Calculated properties

tetragonal CrFe2Ni5 (I4/mmm) | PET-OMat-S (machine-learned potential) | bulk modulus 172 GPa